Simulation summary

- CSi₅N₈ (space group F4̄3m): rSCAN calculated band gap 2.27 eV